Computed values

1T'-MoTe2(001)/YF3(010) by r²SCAN+rVV10 with HSE06 band edges (remark: this method failed a lab check: a barrier's change between two metals on one substrate) => Schottky barrier height for electrons 4.31 eV, Schottky barrier height for holes 6.01 eV
1L-W0.75Mo0.25Te2/1L-Bi2Se3 by r²SCAN+rVV10 (remark: unreliable, as it has next to no gap) => adhesion energy 15.70 meV/Å², vdW gap width 3.533 angstrom, interlayer dipole step -0.13 eV
Rh2Ge deposited on Si(110) by DFT-r2SCAN => interfacial energy σ -1.38 J/m²
LaBO3(101)/Bi12SiO20(100) heterointerface by r²SCAN+rVV10 with HSE06 band edges => valence band lineup (LaBO3 measured from Bi12SiO20) -0.72 eV
crystalline HfZrC2/Al2O3 interface, with 4.5 interfacial O atoms per nm² by DFT-r2SCAN (remark: a learned potential made the glass) => Φm of the separated electrode 4.496 eV
Sb on CdS(0001) by DFT-r2SCAN => interfacial energy σ 0.53 J/m²
Al(111) on Zr-ended SrZrO3(101) (orthorhombic perovskite structure) by r²SCAN+rVV10 (remark: this method failed its lab check) => interface separation energy 1.21 J/m², work of adhesion (capped at twice the metal surface energy) 1.21 J/m², contact angle θ 80 °
VPt2 deposited on ZnO(10-10) by r²SCAN with HSE06 band edges (remark: this method failed its lab check) => Schottky barrier height for electrons -0.03 eV, Schottky barrier height for holes 2.53 eV